| formula | system | theory | remark | result |
|---|---|---|---|---|
| amorphous InGaZnO4 (cooled at 270 K/ps) | O atom (bonded to 2 In and 1 Ga at 1.84 to 2.16 Å), defect-free, quenched sample 7 | r²SCAN with semicore states | such values missed their lab check; a learned potential made the glass | ¹⁷O quadrupolar coupling constant C_Q 5.58 MHz |
| amorphous In-Ga-Zn oxide (In:Ga:Zn = 2:3:1) | O atom (bonded to 1 In and 2 Ga; 2.69 Å from the defect) at an O vacancy holding two H (charge 0; as two H on metals; the missing O was bonded to 2 In, 1 Ga and 1 Zn; nearest metals In at 1.8 Å, Ga at 2.1 Å, Zn at 2.4 Å, In at 2.4 Å and In at 3.4 Å) | HSE06 on r²SCAN geometries | such values missed their lab check; a learned potential made the glass | ¹⁷O quadrupolar coupling constant C_Q 5.20 MHz |
| amorphous InGaZnO_x (In/Ga/Zn molar ratio 4/1/1) | O atom (bonded to 2 In and 1 Ga at 1.83 to 2.09 Å), no defects, quench #3 | LAK on r²SCAN geometries | such values missed their lab check; a learned potential made the glass | ¹⁷O quadrupolar coupling constant C_Q 4.70 MHz |
| In-Zn-O in the amorphous phase (In:Zn at. ratio 1:2) | O atom (bonded to 2 In and 2 Zn; 3.72 Å from the defect) at an O vacancy (charge +2; the missing O was bonded to 1 In and 3 Zn; nearest metals Zn at 2.0 Å, Zn at 2.2 Å, In at 2.4 Å, Zn at 2.7 Å and Zn at 3.3 Å) | LAK on r²SCAN geometries | such values missed their lab check; a learned potential made the glass; includes a lasting rearrangement of the glass | ¹⁷O quadrupolar coupling constant C_Q -1.40 MHz |
| Ga-Zn-O in the amorphous phase (Ga:Zn at. ratio 1:5) | O atom (bonded to 4 Zn; to 3 Zn without the defect; 2.48 Å from the defect) at interstitial H (charge +1; as a hydroxyl; nearest metals Zn at 2.4 Å, Zn at 2.6 Å, Zn at 2.6 Å, Zn at 2.6 Å and Zn at 2.7 Å) | r2SCAN | such values missed their lab check; a learned potential made the glass | ¹⁷O quadrupolar coupling constant C_Q -3.09 MHz; quadrupolar asymmetry parameter η_Q 0.12 |
| In-Zn-O in the amorphous phase (In:Zn at. ratio 1:1) | O atom (bonded to 3 In and 1 Zn; 2.73 Å from the defect) at an O vacancy (charge 0; the missing O was bonded to 3 In; nearest metals In at 1.8 Å, In at 1.9 Å, In at 2.7 Å, Zn at 3.0 Å and Zn at 3.3 Å) | LAK on r²SCAN geometries | such values missed their lab check; a learned potential made the glass; the sign means little, as η is near 1 | ¹⁷O quadrupolar coupling constant C_Q 1.95 MHz |
| amorphous InGaZnO_x (In/Ga/Zn molar ratio 10/1/1) | O atom (bonded to 3 In and 1 Ga; 2.68 Å from the defect) at interstitial H (charge +1; as a hydroxyl; nearest metals In at 2.5 Å, In at 2.6 Å, In at 2.7 Å, In at 2.9 Å and In at 3.1 Å) | HSE06 on r²SCAN geometries | such values missed their lab check; a learned potential made the glass; includes a lasting rearrangement of the glass | ¹⁷O quadrupolar coupling constant C_Q -2.29 MHz |
| amorphous InGaZnO_x (In/Ga/Zn molar ratio 1/1/4) | O atom (bonded to 2 In and 2 Zn; 3.74 Å from the defect) at interstitial H (charge +1; as a hydroxyl; nearest metals Ga at 2.5 Å, Zn at 2.5 Å, Zn at 2.6 Å, Zn at 2.7 Å and In at 2.8 Å) | HSE06 on r²SCAN geometries | such values missed their lab check; a learned potential made the glass | ¹⁷O quadrupolar coupling constant C_Q 2.86 MHz |
| In-Ga-O in the amorphous phase (In:Ga at. ratio 1:1) | O atom (bonded to 1 In and 2 Ga; 2.78 Å from the defect) at interstitial H (charge -1; as H on metal; nearest metals Ga at 1.6 Å, In at 1.9 Å, Ga at 2.7 Å, In at 2.9 Å and Ga at 3.0 Å) | HSE06 on r²SCAN geometries | such values missed their lab check; a learned potential made the glass; usually not the lowest form at this charge | ¹⁷O quadrupolar coupling constant C_Q 5.25 MHz |
| non-crystalline Ga2O3 | O atom (bonded to 3 Ga; 2.82 Å from the defect) (the lower in coupling of 2 such) at an O vacancy (charge 0; the missing O was bonded to 3 Ga; nearest metals Ga at 1.4 Å, Ga at 1.6 Å, Ga at 2.1 Å, Ga at 3.0 Å and Ga at 3.4 Å) | HSE06 on r²SCAN geometries | such values missed their lab check; a learned potential made the glass | ¹⁷O quadrupolar coupling constant C_Q 5.91 MHz |
| amorphous InGaZnO_x (In/Ga/Zn molar ratio 1/3/6) | O atom (bonded to 1 Ga and 2 Zn at 1.78 to 1.97 Å), no defects, quench #2 | r²SCAN with semicore states | such values missed their lab check; a learned potential made the glass | ¹⁷O quadrupolar coupling constant C_Q 4.74 MHz |
| In-Ga-O in the amorphous phase (In:Ga at. ratio 3:1) | O atom (bonded to 4 In at 2.06 to 2.32 Å), no defects, quench #2 | LAK on r²SCAN geometries | such values missed their lab check; a learned potential made the glass | ¹⁷O quadrupolar coupling constant C_Q 1.68 MHz |
| In-Zn-O in the amorphous phase (In:Zn at. ratio 1:3) | O atom (bonded to 1 In and 3 Zn; 2.71 Å from the defect) at an O vacancy holding two H (charge 0; as two H on metals; the missing O was bonded to 2 In and 2 Zn; nearest metals Zn at 1.9 Å, Zn at 2.3 Å, In at 2.4 Å, In at 2.6 Å and Zn at 2.7 Å) | r2SCAN | such values missed their lab check; a learned potential made the glass; includes a lasting rearrangement of the glass | ¹⁷O quadrupolar coupling constant C_Q 1.96 MHz; quadrupolar asymmetry parameter η_Q 0.88 |
| Ga-Zn-O in the amorphous phase (Ga:Zn at. ratio 1:1) | O atom (bonded to 2 Ga and 2 Zn; to 1 Ga and 2 Zn without the defect; 3.69 Å from the defect) at an O vacancy (charge +2; the missing O was bonded to 1 Ga and 2 Zn; nearest metals Ga at 1.8 Å, Zn at 2.1 Å, Zn at 2.2 Å, Ga at 3.2 Å and Zn at 3.5 Å) | LAK on r²SCAN geometries | such values missed their lab check; a learned potential made the glass | ¹⁷O quadrupolar coupling constant C_Q -3.70 MHz |
| amorphous InGaZnO_x (In/Ga/Zn molar ratio 5/1/6) | O atom (bonded to 2 In and 2 Zn; to 3 In and 1 Zn without the defect; 2.85 Å from the defect) at interstitial H (charge -1; as a hydroxyl; nearest metals In at 2.5 Å, In at 2.6 Å, Zn at 2.6 Å, Zn at 2.7 Å and In at 2.9 Å) | r2SCAN | such values missed their lab check; a learned potential made the glass; it may ionize in a larger cell; metals trap two of the electrons, and in HSE06 such forms are almost never as stable as charge +1; includes a lasting rearrangement of the glass | ¹⁷O quadrupolar coupling constant C_Q -3.03 MHz; quadrupolar asymmetry parameter η_Q 0.47 |
| In-Ga-O in the amorphous phase (In:Ga at. ratio 1:2) | O atom (bonded to 1 In and 2 Ga at 1.83 to 2.19 Å), no defects, quench #2 | r²SCAN with semicore states | such values missed their lab check; a learned potential made the glass | ¹⁷O quadrupolar coupling constant C_Q -4.94 MHz |
| amorphous InGaZnO_x (In/Ga/Zn molar ratio 3/2/1) | O atom (bonded to 3 In; 3.57 Å from the defect) at an O vacancy holding two H (charge +2; as one H on metal and a hydroxyl; the missing O was bonded to 2 In, 1 Ga and 1 Zn; nearest metals Ga at 1.9 Å, Zn at 2.4 Å, In at 2.7 Å, In at 3.0 Å and In at 3.7 Å) | r2SCAN | such values missed their lab check; a learned potential made the glass | ¹⁷O quadrupolar coupling constant C_Q 4.46 MHz; quadrupolar asymmetry parameter η_Q 0.27 |
| amorphous InGaZnO_x (In/Ga/Zn molar ratio 2/1/1) | O atom (bonded to 2 In and 2 Zn; 2.86 Å from the defect) at an O vacancy holding two H (charge +2; as one H on metal and a hydroxyl; the missing O was bonded to 1 In, 1 Ga and 2 Zn; nearest metals In at 1.8 Å, Zn at 2.0 Å, Zn at 2.2 Å, Ga at 2.4 Å and Zn at 3.6 Å) | HSE06 on r²SCAN geometries | such values missed their lab check; a learned potential made the glass | ¹⁷O quadrupolar coupling constant C_Q 2.64 MHz |
| non-crystalline In2O3 | O atom (bonded to 4 In; to 3 In without the defect; 2.89 Å from the defect) at interstitial H (charge -1; as H on metal; nearest metals In at 1.7 Å, In at 2.0 Å, In at 3.0 Å, In at 3.1 Å and In at 3.1 Å) | LAK on r²SCAN geometries | such values missed their lab check; a learned potential made the glass; usually not the lowest form at this charge; includes a lasting rearrangement of the glass; the sign means little, as η is near 1 | ¹⁷O quadrupolar coupling constant C_Q -1.90 MHz |
| Ga-Zn-O in the amorphous phase (Ga:Zn at. ratio 2:1) | O atom (bonded to 3 Ga and 1 Zn at 1.82 to 2.25 Å), no defects, quench #2 | LAK on r²SCAN geometries | such values missed their lab check; a learned potential made the glass | ¹⁷O quadrupolar coupling constant C_Q -3.35 MHz |
| amorphous InGaZnO_x (In/Ga/Zn molar ratio 2/1/3) | O atom (bonded to 3 In and 1 Zn at 2.01 to 2.36 Å), no defects, quench #1 | r²SCAN with semicore states | such values missed their lab check; a learned potential made the glass | ¹⁷O quadrupolar coupling constant C_Q 1.99 MHz |
| amorphous InGaZnO_x (In/Ga/Zn molar ratio 3/1/1) | O atom (bonded to 2 In, 1 Ga and 1 Zn; to 2 In and 1 Ga without the defect; 2.77 Å from the defect) at interstitial H (charge +1; as a hydroxyl; nearest metals Zn at 2.5 Å, In at 2.7 Å, Zn at 2.7 Å, In at 2.8 Å and Zn at 2.8 Å) | r2SCAN | such values missed their lab check; a learned potential made the glass | ¹⁷O quadrupolar coupling constant C_Q 2.86 MHz; quadrupolar asymmetry parameter η_Q 0.48 |
| amorphous In-Ga-Zn oxide (In:Ga:Zn = 5:1:3) | O atom (bonded to 2 In, 1 Ga and 1 Zn; 2.94 Å from the defect) at an O vacancy (charge +2; the missing O was bonded to 1 Ga and 2 Zn; nearest metals Zn at 2.4 Å, Ga at 2.5 Å, Zn at 2.7 Å, Zn at 3.0 Å and Zn at 3.4 Å) | r2SCAN | such values missed their lab check; a learned potential made the glass; includes a lasting rearrangement of the glass; the sign means little, as η is near 1 | ¹⁷O quadrupolar coupling constant C_Q -2.53 MHz; quadrupolar asymmetry parameter η_Q 0.92 |
| amorphous InGaZnO_x (In/Ga/Zn molar ratio 2/2/1) | O atom (bonded to 1 In and 2 Ga at 1.85 to 2.21 Å), no defects, quench #2 | HSE06 on r²SCAN geometries | such values missed their lab check; a learned potential made the glass | ¹⁷O quadrupolar coupling constant C_Q 5.37 MHz |
| amorphous In-Ga-Zn oxide (In:Ga:Zn = 4:2:3) | O atom (bonded to 1 Ga and 2 Zn; to 1 Ga and 3 Zn without the defect; 3.33 Å from the defect) at an O vacancy (charge +2; the missing O was bonded to 1 In, 2 Ga and 1 Zn; nearest metals In at 2.2 Å, Ga at 2.2 Å, Ga at 2.4 Å, Zn at 3.1 Å and Ga at 3.2 Å) | r2SCAN | such values missed their lab check; a learned potential made the glass; the structure isn't a minimum in HSE06 | ¹⁷O quadrupolar coupling constant C_Q 4.03 MHz; quadrupolar asymmetry parameter η_Q 0.79 |